PBEsol predicts that Hf0.25Zr0.75O2:Ge (Pca2₁, Ge on 6.25% of cation sites) (unstressed, one Zr23Hf7Ge2O64 SQS, uniform polarization inversion, polar → tetragonal → reversed polar) (remark: the same calculation in r2SCAN+rVV10 missed its lab check; real films switch at far lower fields) has an intrinsic coercive field from the path's steepest slope (forward) of 7.8 MV/cm and an intrinsic coercive field from the path's steepest slope (backward) of 6.8 MV/cm.
r2SCAN gives Hf0.5Zr0.5O2:Ge (Pca2₁, Ge on 6.25% of cation sites) (ε = +1% (biaxial), (001) film, Hf15Zr15Ge2O64 SQS supercell, uniform P reversal, oxygen moving across the cation planes via a Pbcm structure) (remark: the same calculation in r2SCAN+rVV10 missed its lab check; real films switch at far lower fields) an intrinsic coercive field from the path's steepest slope (forward) of 20.8 MV/cm and an intrinsic coercive field from the path's steepest slope (backward) of 20.8 MV/cm.
PBEsol predicts that Hf0.5Zr0.5O2:Ti (Pca2₁, Ti on 6.25% of cation sites) (ε = +1% (biaxial), (111) film, Hf15Zr15Ti2O64 SQS supercell, uniform P reversal, oxygen moving across the cation planes via a Pbcm structure) (remark: the same calculation in r2SCAN+rVV10 missed its lab check; real films switch at far lower fields) has an intrinsic coercive field from the path's steepest slope (forward) of 14.9 MV/cm and an intrinsic coercive field from the path's steepest slope (backward) of 15.8 MV/cm.
PBEsol predicts that polar orthorhombic (Pca21) ZrO2 with Ce on 9.38% of the cation sites (stress-free, one quasi-random Zr29Ce3O64 cell, uniform polarization reversal with the polar and spacer layers swapping roles) (remark: the same calculation in r2SCAN+rVV10 missed its lab check; real films switch at far lower fields) has an intrinsic coercive field from the path's steepest slope (forward) of 7.4 MV/cm and an intrinsic coercive field from the path's steepest slope (backward) of 6.8 MV/cm.